Calculated properties

the gas-phase dissociative ionization e⁻ + TaOCl2 → TaCl2⁺ + O + 2 e⁻ by r2SCAN-D4//ωB97X-D3(BJ) (remark: not checked against measurements) => thermodynamic energy threshold E_thr at 0 K 15.93 eV
W2N (fcc metal with ordered N in half of its octahedral holes)(001) / bcc W(110) junction, listed from the bottom up, matched at 3:8 surface cells, strained by up to 2.3%, each crystal's close-packed rows turned from the last one's by 8° by r²SCAN (remark: an idealized interface; a lower structure may exist) => areal net Bader charge density of the lower W₂N slab -0.4 e/nm², Bader charge transfer per unit area, top W (positive when this W donates electrons) 0.4 e/nm²
ruthenium aluminide (RuAl) [Pm3̄m], substitutional Si on the Al site by RPBE on r2SCAN geometries (remark: not checked against measurements) => Si impurity formation energy, referenced to bulk Si and bulk Al -0.36 eV
gas-phase dissociative ionization e⁻ + Zn(NHtBu)2 → Zn(NHtBu) + NHtBu⁺ (rearranged) + 2 e⁻ by B2GP-PLYP-D3(BJ)//ωB97X-D3(BJ) (remark: not checked against measurements) => thermodynamic energy threshold E_thr at 0 K 8.35 eV
Cu(100), with half a layer of Cl in fourfold hollows (c(2×2)), surface Cl atom (bonded to 4 Cu; level with the surface's top heavy atom; one of 8 alike) by RPBE ΔSCF on r2SCAN+rVV10 geometries => Cl 2p3/2 core-electron binding energy (CEBE) from EF on a scale anchored to one measured line 198.48 eV
Ga₂O₃ in the amorphous phase, O atom (neighbours Ga at 1.95 Å (which has 3 O), Ga at 1.97 Å (5 O), Ga at 2.00 Å (4 O), Ga at 2.10 Å (5 O); 2.22 Å from the defect) at an O vacancy (charge 0; the missing O was bonded to 3 Ga; nearest metals Ga at 1.6 Å, Ga at 1.6 Å, Ga at 1.9 Å, Ga at 3.4 Å and Ga at 3.5 Å) by LAK ΔSCF on r2SCAN geometries (remark: not checked against measurements; a learned potential made the glass) => O 1s core-level shift (CLS) from the mean O binding energy in the pristine film 0.69 eV
O dangling bond (backed by two Hf) near the interface of amorphous HfO₂ on monolayer WSe₂, 1.2 Å into the amorphous HfO2 from interface 2, total charge 0, reaction: O-H → bare O + H on a nearby anion by r2SCAN+rVV10 (remark: one path at one site in one model; only H's modes are counted; not checked against measurements) => ZPE correction to the forward barrier (H) -0.140 eV, ΔZPE of the forward barrier for D -0.099 eV, ZPE correction to the reverse activation energy (H) -0.138 eV, ΔZPE‡_rev (D) -0.098 eV, zero-point energy correction to the reaction energy, with hydrogen -0.001 eV, reaction-energy shift from zero-point motion for ²H -0.001 eV
amorphous InGaZnO4 of low density (5.24 g/cm³), In atom (neighbours O at 2.10, 2.12, 2.14, 2.20 and 2.23 Å; nearest metal Zn at 3.01 Å; 3.61 Å from the defect) at an O vacancy holding one H (charge 0; as H on metal; the missing O was bonded to 1 In, 1 Ga and 1 Zn; nearest metals Ga at 1.7 Å, Zn at 1.9 Å, Zn at 2.9 Å, In at 3.1 Å and In at 3.6 Å) by LAK on r2SCAN geometries (remark: not checked against measurements; a learned potential made the glass; it may ionize in a larger cell; the isotropic part lacks core polarization) => ¹¹⁵In isotropic hyperfine coupling constant 184 MHz, ¹¹⁵In hyperfine coupling tensor principal component (smallest in magnitude) 183 MHz, second-strongest principal hyperfine coupling to the indium-115 nucleus 183 MHz, principal value of A(¹¹⁵In) with the largest magnitude 186 MHz
wurtzite AlN with Mg on 16.7% of the cation sites and Hf on 16.7% of the cation sites, (0001) film at -1% biaxial strain, one quasi-random Al32Mg8Hf8N48 cell by GGA-PBEsol (remark: the same calculation in r2SCAN+rVV10 missed its lab check) => kt^2 14.9 %
CH3C(O)CHCCH2 adsorbed on Al/Ir-terminated IrAl(110) by rev-vdW-DF2 (remark: this method missed its lab check) => energy of adsorption (negative = exothermic) -2.76 eV, formation energy E_f with respect to gaseous CH₄, H₂O and H₂ 4.51 eV
Si dangling bond back-bonded to three Si atoms near the Al₂O₃/Si(001) interface, 0.5 Å into the Si from interface 2, the lower (001) face of Si against Al2O3, total charge 0, reaction: Si• + HF → Si-F + H by RPBE (remark: one path at one site in one model; the released atom ends up bonded, not free; an end point may not be fully relaxed; the path dips below its end; the products have a lower arrangement; not checked against measurements) => FS energy referenced to the separated reactants, neutral dangling bond and gas-phase HF -0.20 eV
clean α-Al₂O₃(0001), C atom (bonded to O and 2 C) of intact adsorbed hexafluoroacetylacetone (enol), coverage 0.73 per nm² by PBEsol ΔSCF on r2SCAN+rVV10 geometries (remark: not checked against measurements; at best metastable, as a reacted form is lower; a bond of the surface opens) => C 1s core-level shift vs. gas-phase hexafluoroacetylacetone (reference C bonded to O and 2 C, 1.31, 1.36 and 1.52 Å from its non-H neighbours) -1.90 eV
OH-terminated α-cristobalite SiO₂(101) bearing 4.9 single Si–OH groups per square nanometer, C atom (in C6H15HfO3; bonded to H, O and 2 C; one of 2 alike) of the adsorbed product of the step O-Hf(OiPr)3* + H2O → O-Hf(OH)(OiPr)2* + iPrOH (earlier: Hf(OiPr)4 monomer binds at O-H and loses OiPr as iPrOH), coverage 0.61 per nm² by r2SCAN ΔSCF on r2SCAN+rVV10 geometries (remark: not checked against measurements; the product may have lower forms) => core-level C 1s binding-energy shift (relative to C bonded to H, O and 2 C in gaseous Hf(OiPr)4) 0.23 eV, initial-state part of the C 1s shift (relative to C bonded to H, O and 2 C in gaseous Hf(OiPr)4) 0.69 eV, final-state (screening) part of the C 1s shift (relative to C bonded to H, O and 2 C in gaseous Hf(OiPr)4) -0.46 eV
H₂PO₄⁻-induced splitting of the Si–N bond of the water-solvated silicon nitride cluster Si(OH)₃-N(SiH₃)₂, 3 further explicit waters, etchant at 1 mol/L, associative path by ωB97M-V/SMD//B3LYP-D4 (remark: this method missed its lab check) => Eel(reactant complex) − Eel(separated reactants) -59.3 kJ mol⁻¹, electronic energy of transition state 1 (silicon–oxygen bond formation) referenced to the infinitely separated reactants -35.1 kJ mol⁻¹, electronic energy of formation of the first intermediate (adduct) from the isolated reactants -38.8 kJ mol⁻¹, electronic energy of TS2 (H transfer) relative to the separated reactants 0.1 kJ mol⁻¹, electronic energy of the adduct intermediate IM2 with respect to the separated reactants -47.0 kJ mol⁻¹, ΔEel of the Si–N bond-breaking transition state TS3 vs. separated reactants -44.3 kJ mol⁻¹
oxidative addition reaction CuCl + SiH₂Cl₂ → Cu(SiH₂Cl)Cl₂ in the gas phase by transition-state theory with Eckart tunneling on ωB97M-V//ωB97X-D3(BJ) (remark: this method missed its lab check on rates; needs a change of spin, so may be far slower; may be far slower at low pressure; a path in another spin may be far faster) => log10 of the per-collision reaction probability at 100 °C for the triplet pathway in the high-pressure limit -39.0, log10 of the per-collision reaction probability at 200 °C for the triplet pathway in the high-pressure limit -31.5, log10 of the per-collision reaction probability at 300 °C for the triplet pathway in the high-pressure limit -26.6, log10 of the per-collision reaction probability at 400 °C for the triplet pathway in the high-pressure limit -23.2
amorphous Si₃N₄ with 4.3 NH₂ and 4.3 NH per 100 Å² of surface, reaction N-H* + Hf(OiPr)4 → N-Hf(OiPr)3* + iPrOH (Hf(OiPr)4 = tetraisopropoxohafnium) at a full inhibitor layer of acetic acid (bound by AcOH + NH2* → C2H3O2* + NH3; 4.3 per nm²), 1.16 nm² cell, gas at 10 Pa by transition-state theory on optB88-vdW//r2SCAN+rVV10 (remark: not checked against measurements; crowded by its periodic images; its edge-sharing tetrahedra may be unusually reactive; one patch of a glass that a learned potential made; the slab has a lower form; with estimated vibrations) => log10(net TOF / s⁻¹) at 150 °C, without competing reactions -10.1, log10(net TOF / s⁻¹) at 250 °C, without competing reactions -9.5, log10(net TOF / s⁻¹) at 350 °C, without competing reactions -9.0
isolated system of one neutral copper atom and one neutral arsenic atom, lowest electronic state found, relative to the separate atoms by scalar-relativistic LDA (remark: not checked against measurements) => interatomic potential at 1.2 Å 34.26 eV, interatomic potential at 1.3 Å 20.05 eV, interatomic potential at 1.4 Å 11.14 eV, interatomic potential at 1.5 Å 5.481 eV, interatomic potential at 1.6 Å 1.896 eV, interatomic potential at 1.8 Å -1.708 eV
SiH₄ on fluorinated r-SnO₂(110) with terminal and bridging F densities of 4.7 and 4.7 nm⁻², coverage 0.78 per nm², reacted: split into SiH2F2 (with F2 from the surface, unbound) and H2 (unbound), 2 Si-H bonds opened and 1 H-H bond formed by r2SCAN+rVV10 (remark: not checked against measurements; electrons probably enter the slab's conduction band, so it's sensitive to the cell and method; depends on the slab's thickness; other products may be lower) => reactive adsorption energy relative to the gas-phase molecule (negative = exothermic) -1.65 eV
Pt [Fm-3m], adsorbed atomic O on the (111) surface, unreconstructed, with the B step (close-packed, with a triangular microfacet), on the vicinal (332) surface with terraces 12.8 Å wide, one O per 8.3 Å of step, with O at the step, bonded to 2 Pt of the step's edge by GGA-PBEsol (remark: converged only to about 0.04 eV) => work function change relative to the clean surface 0.21 eV
Cl-covered Si(100)-p(2×1) with all dimers doubly occupied (one Cl per dimer Si), intact adsorbed RuO4, coverage 0.85 per nm² by r2SCAN on r2SCAN+rVV10 geometries (remark: at best metastable, as a reacted form is lower; a bond of the surface opens) => E_vac(with adsorbate) − E_vac(without adsorbate) 0.13 eV
Mn at the Σ3 [11̄0] symmetric tilt grain boundary with (111) boundary plane in bcc Mo, substituting for Mo, 1.45 solute atoms per nm² by PBEsol + Landauer transport (remark: the same calculation in r2SCAN missed its lab check on pure metals' clean boundaries; what a magnetic solute adds depends strongly on the functional; the functionals differ on the solute's moment; may not be converged; its magnetic state is unsure) => AR_↑ 1.54 fΩ m², spin-down areal resistance 1.54 fΩ m²
ionizing collision of an electron with a free AlH₂(SiH₃) molecule producing AlH(SiH₃) + H⁺ + 2e by ωB97M-V//ωB97X-D3(BJ) (remark: not checked against measurements) => thermodynamic energy threshold E_thr at 0 K 16.99 eV
Ru(0001) (clean surface), reaction [C4H9S]* + Ru(EtCp)2 → EtCp* + [C4H9S]Ru(EtCp) (Ru(EtCp)2 = bis(ethylcyclopentadienyl)ruthenium) at a full inhibitor layer of butanethiol (bound by BuSH → C4H9S* + ½ H2; 5.7 per nm²), 1.57 nm² cell, gas at 10 Pa by transition-state theory on r2SCAN+rVV10 (remark: not checked against measurements; from a constrained structure, not a true saddle; with estimated vibrations) => log10(A / s⁻¹) for the reaction from the adsorbed state at 250 °C 12.8, log10[k(250 °C)/s⁻¹] for the adsorbed precursor state reacting -65.5
loss of one I atom from adsorbed SiH₃I to the surface, forming SiH₃* and I*, on Si-terminated WSi₂(112) in the tetragonal phase by rev-vdW-DF2 (remark: not checked against measurements) => reaction energy for separately adsorbed reactants and products -1.31 eV